First-principles data

| crystal | space group | case | method | remark | result | expt. |
|---|---|---|---|---|---|---|
| MgCuAl | Imma, No. 74 | at a pressure of 20 GPa | DFT (PBEsol) | without LO-TO splitting | maximum zone-center phonon frequency (no LO-TO splitting) 560 1/cm | - |
| RaSrSeTe | R3m | on the lattice of BaSrSeTe | HISS | - | theoretical direct gap Eg,dir 3.232 eV | - |
| Pb5Si2C | P3m1, No. 156 | - | mBEEF | - | formation energy from the elements 0.61 eV/atom | - |
| Ta2Nb3HfC6 | P3m1, No. 156 | at the lattice parameters of Ta2Nb3VC6 | optB88-vdW | - | near-Fermi-level density of states (DOS, window half-width ≈ 0.4 eV) 0.312 states/eV per atom | - |
| TiCo2Al2 | I4/mmm, No. 139 | at a pressure of 4 GPa | r2SCAN meta-GGA | - | near-Fermi-level density of states (DOS, window half-width ≈ 0.2 eV) 0.746 states/eV per atom; spin polarization near EF -36.60 %; maximum atom-resolved spin moment 1.709 Bohr magnetons | - |
| Y4HfZrN6 | C2/m, No. 12 | under biaxial strain of -1.2% in the (001) plane | PET-MAD-S 1.6 (machine-learned potential) | without LO-TO splitting | maximum zone-center phonon frequency (no LO-TO splitting) 566 1/cm | - |
| NaK3TiS4 | P-43m, No. 215 | - | G0W0+BSE | - | binding energy of the first direct exciton 1.603 eV; first bright exciton energy EX 2.599 eV | - |
| chalcopyrite MgGeP2 | - | - | DFT (PBEsol) | doubtful | relative permittivity εr (electronic contribution, averaged over directions) 9.747; mean long-wavelength refractive index 3.122 | - |
| ordered Ta0.2Nb0.8N | Amm2, No. 38 | - | MACE-MPA-0 (machine-learned potential) | - | bulk modulus B0 406 GPa | - |
| YGa4AlAs6 | P3m1, No. 156 | - | MACE-MPA-0 (machine-learned potential) | without LO-TO splitting | maximum zone-center phonon frequency (no LO-TO splitting) 315 1/cm | - |
| MgCdZnO3 | P3m1, No. 156 | ε = +1.5% along [1-100], all other strain components zero | HSE06 hybrid DFT | - | theoretical direct gap Eg,dir 1.984 eV | - |
| MgHgSi2P4 | I-4, No. 82 | - | DFT (PBEsol) | - | formation energy from the elements -0.27 eV/atom | - |
| InGa2Al2As5 | R3m, No. 160 | - | r2SCAN meta-GGA | - | calculated density 4.744 g/cm3; ⟨dNN⟩ 2.468 angstrom; unit-cell edge length a 4.070 angstrom; cell parameter along the c axis 49.99 angstrom; ⟨dNN⟩ (As site, 4-fold coordination) 2.496 angstrom | - |
| Li3MoO3F3 | R3, No. 146 | +2% biaxial strain in (0001), no Poisson relaxation | HSE06+BSE | - | binding energy of the first direct exciton 3.043 eV; first bright exciton energy EX 4.020 eV; refractive index at λ = 589 nm from the Bethe–Salpeter equation 1.785 | - |
| cotunnite-type MgH2 | - | - | WC | - | theoretical E_gap 1.74 eV | - |
| LaMnCoGe2 | I-4m2, No. 119 | - | HSEsol | - | theoretical E_gap 0.00 eV | - |
| ordered InP0.5Sb0.5 | Cm, No. 8 | - | r2SCAN+SOC | - | atomic volume 30.1 Å^3/atom | - |
| Ga3AlSbP3 | Pm, No. 6 | - | DFT-LDA | doubtful: it includes the strain energy of another functional's geometry | formation energy from the elements -0.33 eV/atom | - |
| WMnFeAl | F-43m, No. 216 | under biaxial strain of +2% in the (001) plane | HSE06 hybrid DFT | - | atomic volume 12.5 Å^3/atom | - |
| InGaSe2 | P3m1 | - | HSE06+D3 | - | lowest q = 0 optical phonon frequency ν_opt (minus sign if imaginary) 12.57 1/cm | - |
| BaCa2SeO6 | R-3, No. 148 | under biaxial strain of -2% in the (0001) plane | DFT (PBEsol) | - | εs 13.2 | - |
| B1 AlN | - | under biaxial strain of -1% in the (110) plane | DFT (PBEsol) | - | lowest q = 0 optical phonon frequency ν_opt (minus sign if imaginary) 476.1 1/cm; relative permittivity εr (electronic contribution, averaged over directions) 5.100; average κL at 300 K 91.81 W m⁻¹ K⁻¹; Tr(κL)/3 at 300 K with zero isotopic mass variance 91.90 W m⁻¹ K⁻¹; mean long-wavelength refractive index 2.258 | unstrained AlN (P63mc): electronic permittivity 4.6, thermal conductivity 170 W/(m K) (packaging material), refractive index 2.15 (infrared) |
| Cd5MgS4Se2 | Pmm2 | - | DFT (PBEsol) | - | harmonic mean of the directional hole effective masses 0.296 m_0; modulus of rigidity (Hill average) 16.76 GPa; VRH-averaged elastic modulus E 45.79 GPa; Hill-averaged Poisson ratio 0.366; polycrystalline longitudinal sound velocity 4.092 km/s | - |
| Y2AuCu | Amm2, No. 38 | - | OFR2 | - | near-Fermi-level density of states (DOS, window half-width ≈ 0.2 eV) 0.809 states/eV per atom; mean Fermi speed 3.252 10⁵ m/s | - |